Computed values

## free-standing (100) film of 6 cation layers cut from body-centred tetragonal (P42/mnm) AlN, 2×1 slab supercell, top and bottom each binding 2 H2O per 33 Å² cell, (hkl) in the 5.3 × 5.3 × 3.1 Å setting
r2SCAN+rVV10 results
remark: not checked against measurements
relative change in interlayer spacing from the bulk value for cation layers 1 and 2 (layer 1 at the surface, mean of the two faces): 1.2 %
relative change in interlayer spacing from the bulk value for cation layers 2 and 3 (layer 1 at the surface, mean of the two faces): 0.1 %
relative change in interlayer spacing from the bulk value for cation layers 3 and 4 (layer 1 at the surface, mean of the two faces): 0.1 %